Simulation summary

K4CaSnSe2Te2 [Pm], on the lattice of K4SnPbSe2Te2
functional: PBEsol
remark: doubtful
mean electronic relative permittivity: 4.636
long-wavelength refractive index (mean over directions): 2.153

Si₃C₂ [Cm], +0.8% biaxial strain in the (001) plane
functional: r2SCAN
density of states within about 0.2 eV of the Fermi level: 0.136 states/eV per atom
energy relative to the unstrained cell: 1.369 meV/atom
mean in-plane stress, positive in tension: 2.277 GPa